Calculated properties

orthorhombic MnSn2SbO8 (space group #65) / r²SCAN+U (remark: without LO-TO splitting) / highest Γ-point phonon frequency 793 cm⁻¹
Sc2Se3 (space group C2/m) / r²SCAN / ε_∞ 8.45 / lattice contribution to the permittivity ε_latt 14.1 / RI 2.91 / birefringence δ 0.113 / below-gap reflectance 0.238 / electronic polarizability α_e 20.6 Å³ per formula unit
hexagonal NiSe (space group P63/mmc) / HSE06 / ε_∞ 13.2 / RI 3.64 / birefringence δ 0.038 / below-gap reflectance 0.324 / electronic polarizability α_e 6.19 Å³ per formula unit
cubic SrZrO3 (space group #221) / HSE06 / ε_∞ 3.99 / RI 2.00 / birefringence δ 0.000 / below-gap reflectance 0.111 / electronic polarizability α_e 8.50 Å³ per formula unit
alpha-MoB2 / r²SCAN (remark: has imaginary modes; without LO-TO splitting) / highest Γ-point phonon frequency 859 cm⁻¹
trigonal RbW3Cl9 (space group #147) / r²SCAN+U (remark: without LO-TO splitting) / highest Γ-point phonon frequency 334 cm⁻¹
cubic SnSiF6 (space group #225), hole carriers / r²SCAN with spin–orbit coupling / Seebeck coefficient α for a doping density of 1e+18/cm³ at 900 K 832 uV/K / Seebeck coefficient α for a doping density of 1e+19/cm³ at 900 K 633 uV/K / Seebeck coefficient α for a doping density of 1e+20/cm³ at 900 K 435 uV/K / Seebeck coefficient α for a doping density of 1e+21/cm³ at 900 K 233 uV/K
weberite-type Ag2NiCrF7 (space group #74) / r²SCAN+U / specific isochoric heat capacity c_v at T = 298 K 0.513 J/(g K)